Computed values

threefold-coordinated Ge atom with one dangling bond and three O neighbours, near the interface between GeO₂ and Ge(001), 3.7 Å into the amorphous GeO2 from interface 2, total charge 0, reaction: Ge-H + NH3 → Ge-NH2 + H2 by r2SCAN (remark: one path at one site in one model; the bonds that change differ from those named; the products have a lower arrangement; not checked against measurements) => energy of the final state relative to the neutral passivated site alone and NH3 in the gas 0.36 eV